First-principles data

HSE06 ΔSCF on r2SCAN+rVV10 geometries gives a surface Al atom (bonded to 5 O; 1.4 Å below the adsorbate-free surface's top heavy atom) beside intact adsorbed MoF6 on hydroxylated α-Al2O3(0001) surface with 15.3 bridging OH groups per nm² (at a coverage of 0.73/nm²) (remark: its lab check passed, but had no case like this; a bond of the surface opens) a core-level Al 2p3/2 binding-energy shift (relative to the substrate's own line) of 0.51 eV.
RPBE ΔSCF on r2SCAN+rVV10 geometries gives a surface Al atom (bonded to 6 Ni and 4 Al, and to C of the adsorbate; level with the adsorbate-free surface's top heavy atom) beside intact adsorbed CH3 on clean NiAl(110) (at a coverage of 1.08/nm²) (remark: its lab check passed, but had no case like this) a core-level Al 2p3/2 binding-energy shift (relative to the substrate's own line) of 0.20 eV.